Computed values

1. hydroxylated wurtzite ZnO(10-10), with 3.0 terminal OH, 3.0 bridging OH and 3.0 H2O per nm², Hf atom (in C9H24HfN3; bonded to 3 N, and to 2 O of the surface) of the adsorbed product of the step O-H* + Hf(NEtMe)4 → O-Hf(NEtMe)3* + HNEtMe, coverage 0.75 per nm²: PBEsol ΔSCF on r2SCAN+rVV10 geometries (remark: not checked against measurements; the product may have lower forms; less sure for a transition metal in a compound) hafnium 4f7/2 photoemission binding-energy shift ΔE<sub>b</sub>, referenced to Hf bound to 4 N in tetrakis(ethylmethylamino)hafnium gas -0.32 eV
2. hydroxylated m-HfO<sub>2</sub>(001) at a bridging OH coverage of 7.6 nm⁻², surface Hf atom (bonded to 6 O, and to F of the adsorbate; 1.1 Å below the adsorbate-free surface's top heavy atom) beside reacted MoF6 (split into F5MoO (with O from the slab, on Hf) and F (on Hf)), at a coverage of 0.95/nm²: r2SCAN ΔSCF on r2SCAN+rVV10 geometries (remark: its lab check passed, but had no case like this; other products may be lower; less sure for a transition metal in a compound) Hf 4f7/2 core-level shift with respect to the substrate line 0.01 eV, ΔBE_initial(Hf 4f7/2) vs. substrate peak -0.24 eV, final-state (screening) contribution to the Hf 4f7/2 binding energy shift from the substrate line 0.25 eV
3. a-Si<sub>2</sub>N<sub>2</sub>O whose surface holds 1.7 NH<sub>2</sub>, 3.4 OH and 3.4 NH per nm², Hf atom (bonded to 4 I, and to O of the surface) of intact adsorbed HfI4, at a coverage of 0.85/nm²: PBEsol ΔSCF on r2SCAN+rVV10 geometries (remark: not checked against measurements; one small patch, and a learned potential made the glass; the surface is metastable, as it has a lower form; a bond of the surface opens; less sure for a transition metal in a compound) Hf 4f7/2 core-level shift with respect to Hf bound to 4 I atoms in gaseous HfI<sub>4</sub> -2.22 eV
4. β-Si3N4(0001) with 6.0 NH2 and 6.0 NH per nm², Hf atom (in a molecule with no bond to the surface; bonded to 4 N) of intact adsorbed Hf(NEt2)4, coverage 0.67 per nm²: PBEsol ΔSCF on r2SCAN+rVV10 geometries (remark: not checked against measurements; less sure for a transition metal in a compound) core-level Hf 4f7/2 binding-energy shift (relative to Hf bonded to 4 N in gaseous Hf(NEt2)4) -0.60 eV
5. OH-terminated anatase TiO<sub>2</sub>(001) (4.7 terminal OH nm⁻²), Hf atom (bonded to 3 N and 5 C) of intact adsorbed HfCp(NMe2)3, at a coverage of 0.78/nm²: r2SCAN ΔSCF on r2SCAN+rVV10 geometries (remark: not checked against measurements; the real surface's full reconstruction is left out; at best metastable, as a reacted form is lower; less sure for a transition metal in a compound) Hf 4f7/2 core-level shift relative to Hf bonded to 3 N and 5 C in gas-phase HfCp(NMe2)3 0.71 eV, initial-state part of the Hf 4f7/2 shift (relative to Hf bonded to 3 N and 5 C in gaseous HfCp(NMe2)3) 1.66 eV, final-state (screening) part of the Hf 4f7/2 shift (relative to Hf bonded to 3 N and 5 C in gaseous HfCp(NMe2)3) -0.95 eV
6. NH/TiN(111) (1 ML, bulk-continuation N sites), Hf atom (bonded to 4 Br, and to 3 N of the surface) of intact adsorbed HfBr4, at a coverage of 1.08/nm²: r2SCAN ΔSCF on r2SCAN+rVV10 geometries (remark: not checked against measurements; an idealized termination; less sure for a transition metal in a compound) XPS chemical shift of Hf 4f7/2 vs. Hf bonded to 4 Br in HfBr<sub>4</sub>(g) (adsorbate-free surface work function added) -4.78 eV, hafnium 4f7/2 chemical shift (initial-state part, relative to hafnium bonded to 4 Br in HfBr<sub>4</sub> vapour, after adding the work function of the surface without adsorbates) -2.71 eV, final-state (FS) term of the Hf 4f7/2 CLS (ref. Hf bound to 4 Br in HfBr<sub>4</sub> gas, adsorbate-free surface WF added) -2.07 eV
7. F-terminated amorphous SiO<sub>2</sub> (4.1 F nm⁻²), Hf atom (bonded to 4 N, and to O of the surface) of intact adsorbed Hf(NEt2)4, at a coverage of 0.69/nm²: HSE06 ΔSCF on r2SCAN+rVV10 geometries (remark: not checked against measurements; one small patch, and a learned potential made the glass; the surface is metastable, as it has a lower form; less sure for a transition metal in a compound) core-level Hf 4f7/2 binding-energy shift (relative to Hf bonded to 4 N in gaseous Hf(NEt2)4) 1.15 eV
8. Ru(0001) with 1 ML of H in fcc sites, Hf atom (in C16H41HfN4, which has no bond to the surface; bonded to 4 N) of reacted Hf(NEt2)4 (turned into C16H41HfN4 (with H from the slab, with no bond to the surface)), at a coverage of 0.63/nm²: r2SCAN ΔSCF on r2SCAN+rVV10 geometries (remark: not checked against measurements; other products may be lower; a charge-transfer final state, so the main line may lie higher; less sure for a transition metal in a compound) core-level Hf 4f7/2 binding-energy shift (relative to Hf bonded to 4 N in gaseous Hf(NEt2)4, after adding the adsorbate-free surface's work function) 1.02 eV, final-state (screening) part of the Hf 4f7/2 shift (relative to Hf bonded to 4 N in gaseous Hf(NEt2)4, after adding the adsorbate-free surface's work function) -1.63 eV
9. hydroxylated m-ZrO<sub>2</sub>(001) at a bridging OH coverage of 7.5 nm⁻², Hf atom (in C6H18HfN3; bonded to 3 N, and to 3 O of the surface) of the adsorbed product of the step O-H* + Hf(NMe2)4 → O-Hf(NMe2)3* + HNMe2, at a coverage of 0.93/nm²: PBEsol ΔSCF on r2SCAN+rVV10 geometries (remark: not checked against measurements; the product may have lower forms; less sure for a transition metal in a compound) shift of the Hf 4f7/2 core-electron binding energy (CEBE) from that of Hf bonded to 4 N in an isolated Hf(NMe2)4 molecule 0.16 eV
10. Mo(110) (clean surface), Hf atom (bonded to 4 O, and to Mo of the surface) of intact adsorbed Hf(OtBu)4, at a coverage of 0.65/nm²: RPBE ΔSCF on r2SCAN+rVV10 geometries (remark: not checked against measurements; less sure for a transition metal in a compound) core-level Hf 4f7/2 binding-energy shift (relative to Hf bonded to 4 O in gaseous Hf(OtBu)4, after adding the adsorbate-free surface's work function) -1.28 eV